Computed values

When a (0 1 0)-oriented surface of TiCoNi4Al4 (Cm) (8.1 Å thin film) is calculated with HISS, the vacuum work function is 4.85 eV.

When a substitutional In impurity at the Sr site in cubic double perovskite strontium aluminum tantalate (site fraction 1/8) is calculated with optB88-vdW, the net spin magnetisation per cell is 0.999 Bohr magnetons and the maximum atom-resolved spin moment is 0.466 Bohr magnetons.